Simulation summary

We ran GFN1-xTB (tight binding) on SnSi7Ge8 [P-4m2, No. 115] (remark: doubtful: the gap is so narrow that the bands may be inverted) and found that its electron effective mass is 0.36 mₑ.
We ran DFT (PBE) on Na2CaZrO4 [P1] (remark: doubtful) and found that its electron effective mass is 1.30 mₑ.
We ran WC on Zn3CdMg2Se6 [P3m1, No. 156] and found that its electron effective mass is 0.12 mₑ.
We ran DFT-LDA on InCu2ScO4 [C2/m, No. 12] and found that its electron effective mass is 0.49 mₑ.
We ran LDA (VWN) on SnZrSr2O6 [I4/m, No. 87] and found that its electron effective mass is 0.51 mₑ.
When WMoSSe3 [P3m1] (-3% biaxial strain in the (0001) plane) is calculated with GFN1-xTB (tight binding), the electron effective mass is 0.90 mₑ.
When Ga2ZnSe4 [I-4, No. 82] (with the lattice vectors of CdGa2Se4) is calculated with PBE+U, the electron effective mass is 0.14 mₑ.
When 10H-SiC [P3m1, No. 156] (at a pressure of 5 GPa) is calculated with DFT (PBE), the electron effective mass is 0.48 mₑ. As measured, SiC (phase not stated) at ambient pressure has an electron mass of 0.6 m_e.
When Al5In3As8 [P3m1, No. 156] is calculated with DFT (PBEsol), the electron effective mass is 0.06 mₑ.
We ran PBE+rVV10L on Cd2SSe [P-4m2, No. 115] and found that its electron effective mass is 0.08 mₑ.
We ran DFT (PBEsol) on Ti2SnO6 [C222] and found that its electron effective mass is 1.59 mₑ.
We ran DFT (PBEsol) on orthorhombic tridymite (SiO2) [C222_1, No. 20] and found that its electron effective mass is 0.55 mₑ. Experiment gives SiO2 (amorphous) an electron mass of 0.5 m_e (film, tunnelling effective mass, thermally grown thin oxide, Fowler-Nordheim tunnelling).